WO3 (P4/nmm), at 8 GPa
functional: DFT-PBEsol
relative enthalpy ΔH vs. the P4/ncc polymorph: 34.27 meV/atom